Calculated properties

According to PBEsol on r2SCAN geometries, magnesium diffusing by the vacancy mechanism in Mo2C in Pbcn (substituting for Mo, with an Mo vacancy partner, cell setting a < c < b) (remark: not checked against measurements; activation energies built on it missed their lab check) has an activation energy for migration within the (010) plane of 3.01 eV, an upper bound on the 3D migration barrier of 3.01 eV and a highest saddle-point energy for solute jumps, relative to the most stable solute–vacancy pair of 1.12 eV.
According to LAK ΔSCF on r2SCAN geometries, a Mo atom (bonded to 1 H at 1.78 Å and 10 Mo at 2.69 to 3.15 Å; bonded to the added H; in the electrode's outer plane) at H on O's site (1.8 Å into the monoclinic HfO2(010) from the electrode's outer plane) in a stack of m-HfO2(010) clad between Mo(110) electrode layers (remark: atoms' shifts narrowly missed their lab check; one small model of the interface; atoms move off their sites) has a Mo 3d chemical shift relative to the same atom in the absence of the defect of 0.15 eV.
According to rev-vdW-DF2, the band of the Si-N stretch of NH2 bonded to Si (mixed with the motion of the slab's own bonds; rock of NH2 bonded to Si; 7 modes per cell) at the reacting site after the step N-MoF5* + N2H4 → N-MoF4(NHNH2)* + HF (earlier: MoF6 binds at N-H and loses F as HF; one surface proton had also moved) on β-Si3N4(0001) with 6.0 NH2 and 6.0 NH per nm² (1.5 nm² cell) (remark: such values missed their lab check in r2SCAN+rVV10; the product may have lower forms) has an intensity-weighted harmonic frequency ΣI_iω_i/ΣI_i of 845 cm⁻¹.
At the r2SCAN+rVV10//rev-vdW-DF2 level, SiCl3OH(ads) → SiCl2OH(ads) + Cl(ads) on Mo3Si(110) (Si termination, O precoverage 11.8 nm⁻²) (1.35 nm² of surface per periodic cell) (remark: the same calculation in rev-vdW-DF2 missed its lab check on clean surfaces' barriers; the surface itself rearranges; it may split as it lands; the layer has a lower arrangement that the search missed) shows a forward barrier Ea,fwd, referenced to the adsorbed reactant of 1.26 eV.
At the DFT-r2SCAN level, a Ga atom (neighbours O at 1.82, 1.84, 1.88 and 1.89 Å; nearest metal Ga at 2.94 Å; 4.28 Å from the defect) at an O vacancy holding one H (charge 0; as H on metal; the missing O was bonded to 2 Ga and 1 Zn; nearest metals Ga at 1.8 Å, Ga at 2.0 Å, Zn at 2.4 Å, Ga at 3.6 Å and Ga at 3.6 Å) in amorphous ternary oxide containing gallium and zinc in a mole ratio of 2 to 1 (remark: not checked against measurements; a learned potential made the glass; it may ionize in a larger cell; this method's Ga and In couplings were 30 to 70% too small in two measured radicals; the isotropic part lacks core polarization; this form is never the stable one in HSE06) shows a Fermi contact term of the ⁶⁹Ga nucleus of 102 MHz, a smallest-magnitude principal component of the ⁶⁹Ga HFC tensor of 98.0 MHz, a ⁶⁹Ga hyperfine principal value (intermediate in magnitude) of 99.0 MHz and a gallium-69 principal hyperfine parameter A of largest magnitude of 108 MHz.
At the rev-vdW-DF2 level, COOH adsorbed on Ru(0001) precovered with 1.3 dmpd per nm² (1.59 nm² cell, dmpd: 2,4-dimethylpentadienyl) (remark: this method missed its lab check on clean surfaces) shows a formation energy referenced to gas-phase H2O, CH4 and H2 of 0.96 eV.
According to DFT-r2SCAN, a Si dangling bond (backed by two Si and one Ge, a centre of the Pb family) near the interface of SiO2/Si0.5Ge0.5(001) interface with the Si0.5Ge0.5 strained to Si (0.9 Å into the Si0.5Ge0.5 from interface 1, total charge 0, reaction: Si-Cl + H2O → Si-OH + HCl) (remark: one path at one site in one model; not checked against measurements) has an energy of the initial state with respect to a lone neutral passivated site and a free H2O molecule of 0.08 eV, a TS energy vs. isolated neutral passivated site + H2O(g) of 0.75 eV and a final-state energy EFS measured from the neutral passivated site and gas-phase H2O at infinite separation of 0.54 eV.
At the B2GP-PLYP-D3(BJ)//ωB97X-D3(BJ) level, the gas-phase dipolar dissociation e⁻ + WOCl4·THF → WOCl3·THF⁺ + Cl⁻ + e⁻ (thf: tetrahydrofuran) (remark: not checked against measurements) shows a thermodynamic threshold (T = 0 K) of 6.46 eV.
According to HSE06-D3(BJ)//r2SCAN+rVV10, the reaction Si-H* + SiH2(NEt2)2 → Si-NEt2* + SiH3(NEt2) (ligand's swap with surface hydrogen) on H-terminated Si(100)-(2×1) with one H per dimer atom (calculated in a cell of 1.18 square nanometers) (remark: not checked against measurements; a higher saddle may lie on the way; a lower path may exist; crowded by its periodic images) has a ΔE‡ relative to the adsorbed reactants of 1.18 eV, an E(TS) − E(separated reactants) of 0.40 eV, an activation barrier for the reverse reaction, starting from the adsorbed products of 0.96 eV and an overall barrier for reaction and desorption, taken as the largest uphill energy difference from any earlier to any later state of 1.18 eV.
At the LAK with a full core hole on r2SCAN geometries level, the mean spectrum of 8 random O atoms in a-InGaZnO (In:Ga:Zn = 1:1:2) (sample 5, generated by quenching, no defect introduced, smeared by 1 eV, energy axis anchored to the peak position measured for ZnO) (remark: such values missed their lab check; a learned potential made the glass) shows an O K-edge onset energy (σ = 0.25 Mb) of 532.23 eV, an O K-edge XAS centroid (528–548 eV) of 538.46 eV and an O K-edge XAS peak position (only peak) of 534.8 eV.
According to DFT-r2SCAN, Sr on Zr's site next to Ta on Zr's site in monoclinic ZrO2 in P21/c (in its lowest form at each charge) (remark: not checked against measurements) has a relaxation volume in charge state -1 with the Fermi level at the valence band maximum of 8.6 Å³, a trace of the relaxation volume tensor for q = -1, EF at the CBM of 8.5 Å³, a sensitivity of the defect formation energy to biaxial tensile strain in the (001) plane, charge state -1, electron chemical potential at the VBM of -188 meV/% and a first derivative of the defect formation energy with respect to tensile strain, [100] uniaxial stress, q = -1, Fermi level pinned at the top of the valence band of -87 meV/%.
At the DFT-PBEsol level, diffusion of the interstitial B along the coincidence interface of tetragonal MoSi2(110) with N-terminated TiN(111) (4:9 lattice match, 0.1° rotation, strains of 0.9% and 0.6% in TiN) (remark: the same calculation in r2SCAN missed its lab check; an idealized interface; some host atoms leave their sites in the lowest form) shows an E_segr vs the same defect in bulk MoSi2 (<0 = bound) of -2.63 eV.
At the detailed balance with unit sticking on r2SCAN+rVV10//rev-vdW-DF2 level, Al(CH3CH(CH2)CH3)Cl2 adsorbate on NiAl(100) with Al termination (remark: the same calculation in rev-vdW-DF2 missed its lab check on binding energies) shows a desorption rate constant at 200 °C, log10(k/s⁻¹) of -11.9, a desorption rate constant at 300 °C, log10(k/s⁻¹) of -6.7 and a desorption rate constant at 400 °C, log10(k/s⁻¹) of -3.1.
At the r2SCAN+rVV10//rev-vdW-DF2 level, CH2OH on EtCp-precovered Ir(111) (1.9 EtCp/nm²) (1.61 nm² of surface per periodic cell) (remark: the same calculation in rev-vdW-DF2 missed its lab check on clean surfaces) shows a formation energy referenced to gas-phase CH4, H2O and H2 of 0.92 eV.
At the r2SCAN on HSE06 geometries level, N on O's site next to Na on Zn's site in wurtzite ZnO in P63mc (charge +2, spin 1, about C1 symmetry, nucleus: Na with 3 O at 2.13 to 2.21 Å and 1 N at 2.77 Å, part of the defect, 2.77 Å from the atom with the most spin) (remark: the isotropic part lacks core polarization) shows an isotropic part of the sodium-23 hyperfine tensor of 4.14 MHz and a ²³Na axial hyperfine parameter b (with A∥ = a + 2b) of 1.26 MHz.
At the TASK on r2SCAN+rVV10 geometries level, S-site-doped 2H-WS2 (P63/mmc) with an atomic ratio Se/(S + Se) of 1% (3.7×10²⁰ cm⁻³) (non-SOC calculation, bulk layered phase, ordered array of charge-neutral dopants, undoped lattice constants from r2SCAN+rVV10) (remark: not checked against measurements) shows a no. of free carriers per dopant (host conduction or valence band) of 0.00.
According to DFT-HSE06, Ge_Al–Hf_Al in alpha-Al2O3 in R-3c (charge -1, spin 1/2, about C3 symmetry, nucleus: Hf with 6 O at 2.00 to 2.17 Å, part of the defect, 2.7 Å from the atom with the most spin) (remark: the isotropic part lacks core polarization) has a smallest-magnitude principal value of the ¹⁷⁷Hf hyperfine tensor of 67.1 MHz, an intermediate-magnitude principal value of the ¹⁷⁷Hf hyperfine tensor of 67.1 MHz and a largest-magnitude principal value of the ¹⁷⁷Hf hyperfine tensor of 82.9 MHz.
According to DFT-HSE06, Li_Al–O_N in AlN (charge +1, spin 1, about Cs symmetry, nucleus: N with 3 Al at 1.86 Å and 1 Li at 1.98 Å, 3.28 Å from the atom with the most spin) has a p-orbital spin population in the atom's PAW sphere of 0.097 electrons.
According to HSE06 on r2SCAN geometries, an In atom (bonded to 5 O; 3.83 Å from the defect) at an O vacancy holding one H (charge -1; as H on metal; the missing O was bonded to 4 In; nearest metals In at 2.0 Å, In at 2.1 Å, In at 2.3 Å, In at 2.4 Å and In at 3.8 Å) in amorphous ternary oxide containing indium and gallium in a mole ratio of 1 to 1 (remark: such values missed their lab check, which had only other elements; a learned potential made the glass; it may ionize in a larger cell; metals trap two of the electrons, and in HSE06 such forms are almost never as stable as charge +1) has a ¹¹⁵In nuclear quadrupole coupling constant (C_Q) of -172 MHz.
At the harmonic transition-state theory on r2SCAN+rVV10//rev-vdW-DF2 level, the reaction Al(C2H5)(dmap)* → Al(C2H5)* + dmap* on Al/Cu-terminated η2-CuAl(001) (axes b < c < a) (dmap: 1-dimethylamino-2-propoxide) (remark: the same calculation in rev-vdW-DF2 missed its lab check on barriers; DFT didn't follow the whole path) shows a lg(k_fwd/s⁻¹) at 200 °C of 1.7, a lg(k_fwd/s⁻¹) at 300 °C of 3.6, a lg(k_fwd/s⁻¹) at 400 °C of 5.0 and a 300 °C reverse rate constant per site at unit coverages, log10(k/s⁻¹) of 8.1.
At the HSE06-D3(BJ)//r2SCAN+rVV10 level, the reaction O-SiH2Cl* + H2O → O-SiH2(OH)* + HCl (co-reactant's ligand exchange; following O-H* + SiH2Cl2 → O-SiH2Cl* + HCl; the grafted Si is bonded to one O of the surface) on OH-terminated amorphous InGaZnO4 (6.9 OH/nm²) (cell cross-section 1.16 nm² parallel to the surface) (remark: not checked against measurements; one patch of a glass that a learned potential made) shows an E_ads before reaction (negative = bound) of -0.73 eV and a reaction energy ΔE, separated reactants → separated products, at the most favorable site found of -0.09 eV.
At the HSE06 (partly with r2SCAN force constants) + T-matrix and Boltzmann transport level, B_O in wurtzite BeO (charge state -3, free-carrier scattering neglected, defect concentration 1 × 10²⁰ cm⁻³, directionally averaged) (remark: the same calculation in r2SCAN missed its lab check on dopants that give free carriers; the defect's scattering is probably a little low) shows a κ_lat(200 K) of 228 W m⁻¹ K⁻¹, a κ_lat(400 K) of 117 W m⁻¹ K⁻¹ and a κ_lat(600 K) of 86.2 W m⁻¹ K⁻¹.
At the r2SCAN on HSE06 geometries level, F_O–Zr_Hf in monoclinic HfO2 in P21/c (charge 0, spin 1/2, on the O site with 3 Hf at a mean 2.08 Å, about C1 symmetry, nucleus: Hf with 7 O at 2.04 to 2.25 Å, 5.79 Å from the atom with the most spin) (remark: hardly checked against measurements for such a metal; the isotropic part lacks core polarization) shows an isotropic component of the ¹⁷⁷Hf hyperfine tensor of 5.35 MHz and a ¹⁷⁷Hf anisotropic hyperfine parameter b (A∥ = a + 2b) of -0.20 MHz.
According to RPBE on r2SCAN geometries, Ni on Mo's site in Mo3Al in Pm-3n (remark: not checked against measurements) has a dissolution energy of Ni with elemental bulk Ni and Mo as reference states of 1.04 eV.
According to r2SCAN on HSE06 geometries, Al_C–B_C in diamond (C) (charge +1, spin 1/2, about Cs symmetry, nucleus: C with 4 C at 1.50 to 1.56 Å, 1.5 Å from the atom with the most spin, mean of 2 alike) (remark: probably depends on the cell's size) has an integrated spin magnetization in the atom's Voronoi volume of 0.014 electrons.
At the PBE0-D3(BJ)/SMD//B3LYP-D4 level, the scission of the Si-N bond of Si(NH2)(OH)2-NHSiH3 (a Si3N4 model cluster) by H2PO4⁻ in aqueous solution (with 3 extra explicit water molecules and 1 M etchant, via an associative route other than the lowest route identified) (remark: this method missed its lab check; ωB97M-V's Si-N barriers are far below those from measured etch rates) shows a Gibbs free energy of activation ΔG‡ at 25 °C for the greatest climb from the reactants or any previously reached minimum of 42.0 kJ/mol.
At the DFT-PBEsol level, Ti-substituted Pbca ZrO2 (antipolar orthorhombic), Ti/(all cations) = 12.5% (-2% biaxial strain relative to the polar phase's (111) plane, lowest-energy orientation for this phase, one Zr28Ti4O64 SQS cell) (remark: not checked against measurements) shows a ΔE relative to the polar Pca2_1 film of -13.9 meV per formula unit.
At the r2SCAN-D4//ωB97X-D3(BJ) level, the gas-phase dissociative electron attachment e⁻ + AsH(NEt2)2 → AsH(NEt2)⁻ + NEt2 (remark: not checked against measurements) shows a thermodynamic threshold (T = 0 K) of 1.05 eV.
At the r2SCAN ΔSCF level, an O atom (neighbours Ga at 1.85 Å (which has 4 O), In at 2.15 Å (5 O), In at 2.28 Å (6 O)) in a-InGaZnO (In:Ga:Zn = 3:2:1) (defect-free, melt-quenched sample 6) (remark: not checked against measurements; a learned potential made the glass) shows an EB(O 1s) − ⟨EB(O 1s, defect-free film)⟩ of 0.01 eV.
At the r2SCAN+rVV10 level, a shorted metal-ferroelectric-metal structure of Pca2_1 ZrO2(001) with Mo(110) as top and bottom electrodes (8 cation planes thick, bcc Mo strained to fit the film, abrupt single-domain model, polarization counted from cubic fluorite, with 1 O added for each outermost cation at its top interface, polarized away from the top interface, planes counted from the interface that the polarization points away from) (remark: not checked against measurements) shows an average cation Bader charge in cation layer 1 of 2.66 e, an average cation Bader charge in cation layer 2 of 2.68 e, an average cation Bader charge in cation layer 3 of 2.68 e, an average cation Bader charge in cation layer 4 of 2.68 e, an average cation Bader charge in cation layer 5 of 2.68 e and an average cation Bader charge in cation layer 6 of 2.68 e.
At the rev-vdW-DF2 level, a bilayer of GaSe-type In2SeTe (Se-In-In-Te from the bottom) in AbbA CaaC stacking (sites lettered from the bottom, anions in capitals) (remark: not checked against measurements) shows a valence band edge referenced to the upper vacuum level of -5.275 eV and a vacuum-aligned CBM (top-side vacuum reference) of -4.555 eV.
According to HSE06+D3(BJ), V_O near the interface of amorphous SiO2 deposited on monolayer MoS2 (a-SiO2 side, 3.5 Å from interface 2, site with 2 Si nearest neighbors) (remark: one site in one model; a metastable level; includes a wider rearrangement of the stack; not converged with the cell's size; this method missed its lab check) has an E(+2/+1) − Ev, 1L-MoS2 of 0.71 eV, a (+2/+1) CTL below the CBM of monolayer MoS2 of 1.41 eV, a defect level (+2/+1) above EV of a-SiO2 of 3.46 eV, an Ec − E(+2/+1), amorphous SiO2 of 4.01 eV, an E(+1/0) − Ev, 1L-MoS2 of 0.01 eV and a (+1/0) CTL below the CBM of monolayer MoS2 of 2.11 eV.